Relaxed structures from a DFT study of the reaction AlH(CH3)2* → AlH(CH3)* + CH3* on Al/Sc-terminated Al3Sc(111) precovered with 8.6 CH3 per nm²

They can include metastable forms and reference structures, such as a clean host or a free molecule. Learned potentials proposed many of the starting structures, and made any amorphous part.

A slab (Al48C10H30Sc16), relaxed in rev-vdW-DF2 with the first 32 atoms held:
104
Lattice="11.5808 0 0 -5.7904 10.0292 0 0 0 25" pbc="T T F"
Sc 0 0 6
Al 2.895 0 6
Sc 5.79 0 6
Al 8.686 0 6
Al -1.448 2.507 6
Al 1.448 2.507 6
Al 4.343 2.507 6
Al 7.238 2.507 6
Sc -2.895 5.015 6
Al 0 5.015 6
Sc 2.895 5.015 6
Al 5.79 5.015 6
Al -4.343 7.522 6
Al -1.448 7.522 6
Al 1.448 7.522 6
Al 4.343 7.522 6
Al 1.448 0.836 8.364
Al 4.343 0.836 8.364
Al 7.238 0.836 8.364
Al 10.133 0.836 8.364
Sc 0 3.343 8.364
Al 2.895 3.343 8.364
Sc 5.79 3.343 8.364
Al 8.686 3.343 8.364
Al -1.448 5.85 8.364
Al 1.448 5.85 8.364
Al 4.343 5.85 8.364
Al 7.238 5.85 8.364
Sc -2.895 8.358 8.364
Al 0 8.358 8.364
Sc 2.895 8.358 8.364
Al 5.79 8.358 8.364
Sc 8.67 1.652 10.714
Al -1.461 4.181 10.682
Al 1.448 4.21 10.685
Al 4.33 4.169 10.718
Al 7.245 4.196 10.725
Al -2.884 6.693 10.712
Sc -0.017 6.699 10.736
Al 2.904 6.684 10.745
Al -4.386 9.217 10.748
Al 4.352 9.23 10.732
Al 0.006 1.696 10.767
Sc 2.887 1.688 10.805
Al 5.813 1.655 10.757
Sc 5.79 6.689 10.764
Al -1.446 9.238 10.752
Al 1.408 9.177 10.754
Al -1.497 2.666 12.946
Al 0.111 4.934 12.979
Al 5.951 4.974 13.029
Al -1.552 7.433 13.041
Al 4.247 7.445 13.036
Al 2.999 9.976 13.039
Al 7.244 2.424 13.112
Al 4.35 2.652 13.059
Sc -2.881 5.042 13.078
Sc 2.929 5.01 13.112
Al 1.375 7.563 13.128
Al -4.393 7.68 13.057
Al -2.788 9.998 13.096
Sc -0.022 0.048 13.203
Al 1.334 2.509 13.157
Sc 0.004 10.023 13.217
C 3.719 3.418 14.947
C 6.919 4.986 14.92
C -1.811 6.387 14.897
C 3.818 6.604 14.937
C 9.642 0.217 14.957
C 6.839 1.715 15.049
H -1.788 5.282 15.044
C 6.738 8.34 14.999
C -1.997 9.977 15.045
C 0.842 1.949 15.096
H 7.877 4.462 15.128
C 0.979 8.158 15.097
H 2.735 3.884 15.167
H 2.885 6.053 15.186
H 9.75 1.247 15.328
H -4.861 9.404 15.288
H 4.709 0.464 15.38
H 6.765 0.657 15.355
H 0.266 1.069 15.412
H 3.639 2.443 15.445
H 0.23 2.807 15.424
H -0.862 6.683 15.356
H 0.095 8.719 15.433
H 4.683 9.648 15.361
H 2.99 0.51 15.545
H 7.77 2.051 15.534
H 6.015 2.25 15.539
H 4.468 3.987 15.51
H 6.209 4.34 15.454
H 6.945 5.938 15.464
H 4.644 6.094 15.451
H 0.853 7.155 15.538
H 3.666 7.56 15.46
H 5.903 7.846 15.512
H -3.922 8.005 15.498
H -1.996 8.98 15.507
H 2.986 9.836 15.493
H -2.606 6.77 15.553
H 1.847 8.586 15.608
H 1.746 1.93 15.719
